Simulation summary

Crystal  Space group  System  Theory  Remark  Core-level As 3d binding-energy shift (relative to the perfect crystal) [eV]
zinc-blende GaAs  #216  Cu_Ga–Sn_Ga, charge -1, atom: As with 1 Cu at 2.35 Å, 2 Ga at 2.44 Å and 1 Sn at 2.58 Å, 2.3 Å from the defect  HSE06 ΔSCF on r2SCAN geometries  such values missed their lab check; one k-point can split like atoms by about 0.3 eV  -0.38